Simulation summary

| compound | space group | method | result |
|---|---|---|---|
| Mg2CdZn2S5 | I-4m2 | the study of doping limits (r2SCAN+rVV10, against HSE06's band edges) | n-type doping limit below the conduction-band bottom 0.02 eV; p-type doping limit above the valence-band top 0.12 eV; higher doping limit 0.12 eV |
| Ga24SnGe5O48 | P2/m | r2SCANh | net magnetic moment 0.00 μB per atom |
| K2NaFeO3 | P-1 | r2SCAN meta-GGA | bulk modulus 51 GPa |
| okayamalite (Ca2SiB2O7) | - | r2SCAN meta-GGA | static dielectric constant 8.8 |